First-principles data

1. (2×1)-reconstructed Ge(100) with one H on every dimer atom after H→Br exchange of 3.1 per nm², 1.28 nm² cell: r²SCAN+rVV10 (remark: from a provisional projection) mean ICOHP of the intact back bonds to Ge before the modification (surface Ge bonded to 1 Br of the added atoms) -5.08 eV, mean ICOHP of the intact back bonds to Ge after the modification (surface Ge bonded to 1 Br of the added atoms) -5.03 eV